Simulation summary

dimerized Ge(100) (2×1) fully covered by OH/H pairs, one per dimer, with the OH groups in line along one side of the row, O atom (in ClMoO2; bonded to Mo; one of 2 alike) of the adsorbed product of the step O-H* + MoO2Cl2 → O-MoO2Cl* + HCl, coverage 0.78 per nm² by r2SCAN ΔSCF on r2SCAN+rVV10 geometries (remark: its lab check passed, but had no case like this; the product may have lower forms; less sure, as electrons probably drifted into a level that the hole pulls down) => O 1s BE (vs. E_vac of the adsorbate-free surface, one-point calibration to experiment) 535.23 eV
alpha-quartz silica (P3₂21), H in an interstitial position next to an O vacancy, charge 0, spin 1/2, about C1 symmetry by r2SCAN on HSE06 geometries (remark: this charge is never the stable one) => total spin population on the H atoms 0.00 electrons, total spin population on the O atoms 0.36 electrons, total spin population on the Si atoms 0.64 electrons
amorphous indium gallium zinc oxide with an atomic ratio of In:Ga:Zn = 3:2:1, Ga atom (bonded to 4 O at 1.82 to 1.88 Å), defect-free, quenched sample 1 by r2SCAN (remark: such values missed their lab check; a learned potential made the glass) => ⁷¹Ga C_Q -19.0 MHz, quadrupolar asymmetry parameter ηQ 0.23
freestanding anatase (I41/amd) TiO₂ (100) slab with 8 cation layers, 2×1 cell, with 7 HF taken up on each face per 72 Å² cell by LDA on r2SCAN+rVV10 geometries (remark: not checked against measurements) => surface formation energy (mean of both faces, relative to the crystal and free HF at 0 K) -1.26 J/m^2, E_ads per HF on the clean slab (negative if exothermic) -1.391 eV
ordered Hf₀.₅Zr₀.₅O₂ (Pc), Co at the Hf position, net spin 4 μB at charge +1 and 5 μB at charge 0, in a metastable form at charge +1 by DD-r2SCAN (remark: the same atoms are lower as another defect; may be a broken-symmetry spin state; from an extrapolated curve; such values missed their lab check) => Franck–Condon shift dFC in charge state +1, from the geometry of charge state 0 1.05 eV, Huang-Rhys parameter for charge state +1, from the relaxed geometry of charge state 0 32
SiCl2I adsorbed on Si/Ti-terminated C54-TiSi2(131) (axes a < b < c) by optB88-vdW//rev-vdW-DF2 (remark: the same calculation in rev-vdW-DF2 missed its lab check) => ΔE_form (ref. HCl(g), SiH₄(g), HI(g), H₂(g)) -4.80 eV
substitutional N at the Cu site 3.5 Å below the Al-terminated θ-CuAl₂(001) surface, N relaxes off the site by BEEF-vdW on rescaled rev-vdW-DF2 geometries (remark: the same calculation in rev-vdW-DF2 missed its lab check on pure metals; metastable, as the impurity lies lower away from the site) => substitution energy E_sub with NH₃ gas minus 3/2 H₂ as the N reservoir and solid Cu as the Cu reservoir 1.25 eV
amorphous InGaZnO₄ generated with a cooling rate of 270 K/ps, O vacancy (charge +1; the missing O was bonded to 2 In and 2 Zn; nearest metals Zn at 1.9 Å, In at 2.2 Å, In at 2.3 Å, Zn at 2.5 Å and Zn at 3.2 Å) by r2SCAN (remark: not checked against measurements; a learned potential made the glass; this form is never the stable one in HSE06) => rms width of the whole ESR spectrum from In, Ga and H hyperfine coupling 164.1 mT, standard deviation of the complete electron paramagnetic resonance line shape from hyperfine coupling to all indium, gallium and hydrogen nuclei but the single largest contributor 33.3 mT, spin-density participation ratio normalised to a cell of about 170 atoms 0.089
O on an outer site of S in free-standing monolayer TiS3 by r2SCAN+rVV10 (remark: not checked against measurements) => neutral formation energy with elemental references O₂ gas and α-sulfur -1.32 eV
amorphous Al₂O₃ sandwiched between TaN(001) electrodes with 4.8 additional O atoms/nm², O atom (bonded to 3 Al at 1.74 to 1.84 Å; 4.3 Å into the amorphous Al2O3 from the electrode's outer plane) in a stack by PBEsol ΔSCF on r2SCAN geometries (remark: atoms' shifts narrowly missed their lab check; one small model of the interface; the stack has a lower, rebuilt form; the oxide's binding energies are probably too high) => O 1s core-level binding energy referenced to EF and calibrated against one experimental peak 531.50 eV
amorphous indium gallium zinc oxide with an atomic ratio of In:Ga:Zn = 1:2:1, O atom (neighbours Ga at 1.80 Å (which has 3 O), Zn at 1.93 Å (4 O), In at 2.18 Å (6 O); 4.39 Å from the defect) at an O vacancy holding one H (charge 0; as H on metal; the missing O was bonded to 1 In and 2 Ga; nearest metals Ga at 1.9 Å, In at 2.1 Å, Ga at 2.6 Å, Zn at 2.7 Å and In at 3.3 Å) by HSE06 on r2SCAN geometries (remark: not checked against measurements; a learned potential made the glass; this form is never the stable one in HSE06) => ¹⁷O Fermi contact term -24.0 MHz, ¹⁷O HFC tensor principal value of least magnitude -16.6 MHz, oxygen-17 principal hyperfine parameter A of intermediate magnitude -16.9 MHz, principal ¹⁷O hyperfine coupling constant of largest magnitude -38.5 MHz
clean TiN(100) surface, bis(ethylbenzene)molybdenum adsorbed on a full inhibitor layer of acetic acid (bound by AcOH → C2H3O2* + ½ H2; 5.6 per nm²), less one molecule per cell,, 1.78 nm² cell, gas at 10 Pa by transition-state theory on r2SCAN+rVV10 (remark: not checked against measurements; with estimated vibrations) => log10(equilibrium coverage) of the molecularly adsorbed species at 250 °C, as a fraction of sites and with reactions neglected -5.1
SiMe3(NEt2) adsorbed on bare θ-TaN(0001), ending in Ta, coverage 1.12 per nm², intact by r2SCAN+rVV10 (remark: the surface is metastable, as it has a lower form; at best metastable, as a reacted form is lower in r2SCAN+rVV10) => length of the shortest adsorbate-to-surface N-Ta bond 2.51 Å, length of the shortest adsorbate-to-surface H-Ta bond 2.23 Å, largest Δd(Si-N) on adsorption 0.105 Å, largest Δd(C-N) on adsorption 0.043 Å, largest Δd(C-H) on adsorption 0.021 Å
surface step SiCl₃OH(ads) → SiCl₂OH(ads) + Cl(ads) on CsCl-structured RuSi(110) with mixed Ru/Si termination by RPBE//rev-vdW-DF2 => transition-state energy relative to the gas-phase reactant 1.37 eV
amorphous In-Ga oxide (In:Ga = 1:1), Ga atom (bonded to 5 O at 1.84 to 2.06 Å), defect-free, quenched sample 2 by r2SCAN (remark: such values missed their lab check; a learned potential made the glass) => ⁷¹Ga C_Q 24.3 MHz, quadrupolar asymmetry parameter ηQ 0.08
Si (silicon), single vacancy next to substitutional C, in its lowest form at each charge by DD-r2SCAN (remark: the spin is unsure) => donor level (+1/0) above Ev 0.18 eV, shift per unit pressure of the (+1/0) defect level measured from the valence band edge, ET − EV -32 meV/GPa, d[EC − ε(+1/0)]/dP 15 meV/GPa